(10-11) hexagonal SrRh3Ge2 surface (#191) / r2SCAN+rVV10 / work function φ: 4.28 eV
(11-22) hexagonal HfZr2 surface (#191) / r2SCAN meta-GGA / work function φ: 3.70 eV
Zr2Fe3Si (P63/mmc), (10-11) surface / r2SCAN meta-GGA / work function φ: 3.43 eV
(1 0 0) tetragonal Mn3Ga surface (#139) / r2SCAN meta-GGA / work function φ: 4.30 eV
(0 0 1) orthorhombic MgCoAl4 surface (#51), ISPIN = 1 / r2SCAN meta-GGA / work function φ: 3.78 eV
(1 2 1) tetragonal Zr2In3 surface (#83) / r2SCAN+rVV10 / work function φ: 4.25 eV
(10-17) rhombohedral Mo3N2 surface (#166) / r2SCAN meta-GGA / work function φ: 4.17 eV
Zr5Sb3S (P63/mcm), (21-32) surface / r2SCAN+rVV10 / work function φ: 3.90 eV
(0 1 0) orthorhombic TiRh2Sn2 surface (#59) / r2SCAN meta-GGA / work function φ: 4.58 eV
Ta3Nb2B6 (Cmmm), (081) surface / r2SCAN meta-GGA / work function φ: 4.60 eV
Ti6InBi (Pm-3), (210) surface / r2SCAN meta-GGA / work function φ: 3.89 eV
(1 0 4) tetragonal Ti4MoIr3 surface (#139) / r2SCAN meta-GGA / work function φ: 3.87 eV
(0 0 1) orthorhombic BaCaSb3 surface (#52) / r2SCAN+rVV10 / work function φ: 3.49 eV
(11-21) hexagonal ThFeCo4 surface (#187) / r2SCAN meta-GGA / work function φ: 3.82 eV
LaIn3 (Pm-3m), (211) surface / r2SCAN meta-GGA / work function φ: 3.58 eV
Li2CuSn (Fm-3m), (110) surface / r2SCAN meta-GGA / work function φ: 3.53 eV
TiNb4Mo3 (Pmmm), (112) surface / r2SCAN meta-GGA / work function φ: 4.53 eV
(1 1 -2) monoclinic NbRh surface (#10) / r2SCAN meta-GGA / work function φ: 4.39 eV
Ba12PtAu6 (Im-3), (110) surface / r2SCAN meta-GGA / work function φ: 2.48 eV
(2 1 3) tetragonal Rh2ZrGa surface (#139) / r2SCAN meta-GGA / work function φ: 4.20 eV
(10-10) hexagonal Ti3SiN2 surface (#194) / r2SCAN meta-GGA / work function φ: 3.35 eV
(3 0 1) tetragonal Zr2ZnGa2 surface (#127) / r2SCAN meta-GGA / work function φ: 3.95 eV
NbRu2Be (Fm-3m), (221) surface / r2SCAN meta-GGA / work function φ: 4.35 eV
(0 0 1) monoclinic Sc5SiSe5 surface (#12) / r2SCAN meta-GGA / work function φ: 4.39 eV
(1 1 0) orthorhombic Zr2Zn3Ga surface (#69) / r2SCAN meta-GGA / work function φ: 4.03 eV
(1 0 1) tetragonal Hf5Si4 surface (#92) / r2SCAN meta-GGA / work function φ: 4.47 eV
Ta2VOs (Fm-3m), (110) surface / r2SCAN meta-GGA / work function φ: 4.69 eV
(01-15) rhombohedral Y4Sb3Se surface (#166) / r2SCAN meta-GGA / work function φ: 3.61 eV
rock-salt VH (Fm-3m), (100) surface / r2SCAN meta-GGA / work function φ: 3.99 eV
(1 0 7) tetragonal Fe4Ni5 surface (#139) / r2SCAN meta-GGA / work function φ: 4.76 eV
(1 1 0) cubic CuAl surface (#221) / r2SCAN meta-GGA / work function φ: 4.44 eV
Sc5Pd2Ga5 (Immm), (103) surface / GGA-PBEsol / work function φ: 3.84 eV